Computed values

Crystal, Functional, Remark, Calculated electronic band gap of the slab model [eV]
amorphous SiO2/largely crystalline HfO2 with an oxide layer of 75% Lu and 25% Ge, r2SCAN with HSE06's opening, a learned potential made the glass, 4.777
amorphous SiO2/largely crystalline HfO2 with an oxide layer whose cations are 75% Ba and 25% Pb, r2SCAN with HSE06's opening, a learned potential made the glass, 4.213
amorphous SiO2/largely crystalline HfO2 with an oxide layer whose cations are 75% Dy and 25% Al, r2SCAN with HSE06's opening, a learned potential made the glass; 4f levels left out, 5.016
amorphous SiO2/largely crystalline HfO2 with an oxide layer whose cations are 75% Mo and 25% In, r2SCAN with HSE06's opening, a learned potential made the glass, 3.125
amorphous SiO2/largely crystalline HfO2 with an oxide layer whose cations are 50% Ca and 50% U, r2SCAN with HSE06's opening, a learned potential made the glass, 2.703
amorphous SiO2/largely crystalline HfO2 with an oxide layer of 75% La and 25% Ga, r2SCAN with HSE06's opening, a learned potential made the glass, 5.117
amorphous SiO2/largely crystalline HfO2 with an oxide layer whose cations are 75% Y and 25% Nb, r2SCAN with HSE06's opening, a learned potential made the glass, 4.498
amorphous SiO2/largely crystalline HfO2 with an oxide layer whose cations are 50% Cs and 50% Te, r2SCAN with HSE06's opening, a learned potential made the glass, 3.993